ordered LaPd2Sb1.5P0.5 (space group P-4m2); r2SCAN meta-GGA; ε_1 at 633 nm 3.0; imaginary dielectric function ε_2(633 nm) 16
ZrPd5As (space group P4/mmm); r2SCAN meta-GGA; ε_1 at 633 nm 7.6; imaginary dielectric function ε_2(633 nm) 28
BaSr3Ag (space group Pm-3m); r2SCAN meta-GGA; ε_1 at 633 nm -4.5; imaginary dielectric function ε_2(633 nm) 7.6
LaCuIn (space group P-62m); r2SCAN meta-GGA; ε_1 at 633 nm -1.2; imaginary dielectric function ε_2(633 nm) 25
BaMgAl2Sn (space group Imm2); r2SCAN meta-GGA; ε_1 at 633 nm 7.3; imaginary dielectric function ε_2(633 nm) 23
TiNbMo4 (space group Cmmm); r2SCAN meta-GGA; ε_1 at 633 nm -0.06; imaginary dielectric function ε_2(633 nm) 28
NdCoSi2 (space group Cmcm); r2SCAN meta-GGA; ε_1 at 633 nm 3.8; imaginary dielectric function ε_2(633 nm) 11
EuAuIn2 (space group Cmcm); r2SCAN meta-GGA; ε_1 at 633 nm 0.35; imaginary dielectric function ε_2(633 nm) 22